First-principles data

compound	case	method	remark	adsorption energy (negative if bound) [eV]
GaMe3 adsorbed on a free monolayer of MoSe2	coverage 0.66 per nm², intact	ωB97M-V//r²SCAN+rVV10	not checked against measurements	-0.58